| compound | space group | system | functional | D(E) averaged from about 0.2 eV below to about 0.2 eV above EF [states/eV per atom] |
|---|---|---|---|---|
| tetragonal yttrium palladium antimonide YPd₄Sb₂(001) surface | P4₂/mnm | 8.6 Å thick | DFT-PBEsol | 0.634 |